Computed values

ZnCd2Mg3S6 [P3m1] by r2SCAN meta-GGA -> unit-cell edge length a 4.028 Å, lattice parameter c 19.68 Å
PtIr2Fe(100) surface [I-4m2], 7.6 Å slab by PBEsol+DMFT -> largest long-lived d-shell local moment in the paramagnetic state 2.694 μB, largest equal-time local magnetic moment of any d shell 2.882 μB
Sn6Cu4AuCo [P-3m1] by HSE06 hybrid DFT -> density of states within about 0.4 eV of the Fermi energy 0.312 states/eV per atom
chalcopyrite AlGaAs2(110) surface, 14.0 Å slab by DFT-LDA -> conduction band minimum below the vacuum level 4.38 eV
Al2MnV [F-43m] by r2SCAN meta-GGA (remark: doubtful) -> electron band mass 0.54 m_e
Ba2Bi2O7 [Imma], Sr substituting for Ba (site 2 of 2), 1 in 8 by optB88-vdW (remark: doubtful: it includes the strain energy of another functional's geometry) -> ΔE_sub -0.01 eV
CrW3V4 [P4/mmm] by HSE06 hybrid DFT -> density of states within about 0.2 eV of the Fermi energy 0.734 states/eV per atom
HfPd5In4 [P4/mmm], (110) surface, 9.4 Å film by HISS (remark: doubtful: it includes the strain energy of another functional's geometry) -> surface energy γ 1.07 J/m^2
CoNiAl6 [R3m], neutral Al-on-Ni antisite, 32-atom cell by DFT (PBEsol) -> average outward displacement of the defect's nearest neighbors 0.059 Å, largest atomic shift in the host crystal 0.188 Å
Ga3AgBa [I4mm] by DFT (PBEsol) (remark: without LO-TO splitting) -> highest-frequency Γ mode without LO–TO splitting 173 cm⁻¹
Co2PdIrSi2 [P4mm] by r2SCAN+rVV10 -> net spin moment 0.38 Bohr magnetons per atom
Al5GaSc2N8 [Cm], neutral vacancy on the N sublattice (next to 3 Al and 1 Sc), 32-atom supercell, elemental reference states by DFT (PBEsol) -> formation energy 4.85 eV
PtCuNi2Co [C2] by PET-OMat-S (machine-learned potential) -> mean atomic volume 12.1 A^3/atom
Al4GaInY2 [P4/mmm] by MS-B86bl (remark: doubtful: it includes the strain energy of another functional's geometry) -> mixing enthalpy with respect to P4/mmm YGaAl2 and P4/mmm YInAl2 -2.407 meV/atom
MgHN(110) surface [Ama2], 8.8 Å slab by LAK (remark: doubtful: it includes the strain energy of another functional's geometry) -> surface energy γ 1.08 J/m^2
Ga2CoZr [Cmcm] by r2SCAN meta-GGA -> density of states within about 0.2 eV of the Fermi energy 0.467 states/eV per atom
CaFeNiSi2 [I-4m2], neutral Si-on-Fe antisite, 45-atom cell by DFT-LDA -> density of states within about 0.4 eV of the Fermi energy 0.591 states/eV per atom
ZnNiPtTi [I-4m2], Ta on the Ti site, 1 out of 8 by HSEsol -> density of states within about 0.4 eV of the Fermi energy 0.521 states/eV per atom
Al2Nb2Hf [P4/mbm], Si on the Al site, 1 out of 12 by HSE06 hybrid DFT -> density of states within about 0.4 eV of the Fermi energy 0.439 states/eV per atom
Ba2Ir2BSn2 [C2/m], Pb on the Sn site, 1 out of 8 by vdW-DF-C09 -> density of states within about 0.4 eV of the Fermi energy 0.419 states/eV per atom
NiCu3Ru2W2 [Fmmm] by r2SCAN+rVV10 -> mean atomic volume 12.9 A^3/atom
ZrHfS2Te2 [Cm], two-dimensional crystal, layer count 1 by DFT-LDA -> E_vac − EF 5.23 eV
CdZnZr4O [P-1] by HSE12s -> density of states within about 0.4 eV of the Fermi energy 0.610 states/eV per atom, mixing enthalpy with respect to C2/m Zr4Zn2O and C2/m Zr4Cd2O 14.64 meV/atom
Ni5V [Cmmm], neutral vacancy on the vanadium sublattice, 36-atom simulation cell by DFT (PBEsol) -> density of states within about 0.4 eV of the Fermi energy 1.283 states/eV per atom
MoInO4 [Cmmm] by r2SCAN meta-GGA -> net spin moment 0.17 Bohr magnetons per atom
Sc3CoCu2 [P4/mmm] by DFT (PBEsol) -> unit-cell edge length a 3.135 Å, lattice parameter c 9.689 Å
Fe9Mo2Sc [R-3m], neutral antisite Sc on the Mo sublattice, 36-atom simulation cell by r2SCAN meta-GGA (remark: doubtful) -> density of states within about 0.4 eV of the Fermi energy 0.754 states/eV per atom, spin polarization ratio near the Fermi energy 2.23 %, maximum site-projected spin moment 2.451 μB
BiRuSb [P21/c] by DFT (PBEsol) -> incompressibility 118 GPa
KLaYMnO5 [Imm2] by HISS -> net spin moment 0.44 Bohr magnetons per atom
GaAl3Ag8 [Cm] by DFT (PBEsol) -> ΔHf -0.08 eV/atom
Ir7Ti [Fm-3m], Ni on the Ir site (next to 10 Ir and 2 Ti), 1 out of 28 by r2SCAN meta-GGA -> density of states within about 0.4 eV of the Fermi energy 0.708 states/eV per atom
Mg6Pd2Cu [P-3m1], (11-20) surface, 9.1 Å film by optB88-vdW -> E_vac − EF 4.08 eV